Computed values

compound  case  method  remark  result
amorphous gallium-zinc oxide (1:5 Ga:Zn)  O atom (bonded to 1 Ga and 3 Zn at 1.85 to 2.09 Å), defect-free, melt-quenched sample 5  r2SCAN meta-GGA  such values missed their lab check; a learned potential made the glass; the sign means little, as η is near 1  NQCC C_Q for ¹⁷O 2.79 MHz; EFG asymmetry parameter η 0.97
amorphous indium-zinc oxide (2:1 In:Zn)  O atom (neighbours In at 2.07 Å (which has 5 O), In at 2.13 Å (5 O), In at 2.17 Å (5 O), In at 2.42 Å (6 O); 3.99 Å from the defect) at an O vacancy (charge +2; the missing O was bonded to 2 In and 1 Zn; nearest metals Zn at 1.5 Å, In at 2.1 Å, Zn at 2.7 Å, In at 2.9 Å and Zn at 3.1 Å)  HSE06 on r2SCAN geometries  such values missed their lab check; a learned potential made the glass  NQCC C_Q for ¹⁷O 3.07 MHz; EFG asymmetry parameter η 0.48
amorphous In-Ga-Zn-O (In:Ga:Zn = 3:1:2)  O atom (bonded to 2 In, 1 Ga and 1 Zn; 3.71 Å from the defect) at an O vacancy with one H 2.3 Å away (charge -1; as H on metal; the missing O was bonded to 3 In and 1 Ga; the metals nearest to the vacant site are Ga at 1.8 Å, In at 2.1 Å, In at 2.3 Å, In at 2.7 Å and Zn at 3.0 Å)  HSE06 on r2SCAN geometries  such values missed their lab check; a learned potential made the glass; the structure isn't a minimum in HSE06; it may ionize in a larger cell; metals trap two of the electrons, and in HSE06 such forms are almost never as stable as charge +1  NQCC C_Q for ¹⁷O -3.19 MHz
amorphous In-Ga-Zn-O (In:Ga:Zn = 2:3:1)  O atom (bonded to 3 In and 1 Ga; to 2 In and 1 Ga without the defect; 3.54 Å from the defect) at an O vacancy (charge +2; the missing O was bonded to 2 In, 1 Ga and 1 Zn; nearest metals In at 2.3 Å, In at 2.6 Å, Zn at 2.7 Å, Ga at 2.7 Å and In at 3.4 Å)  LAK on r2SCAN geometries  such values missed their lab check; a learned potential made the glass  NQCC C_Q for ¹⁷O 2.87 MHz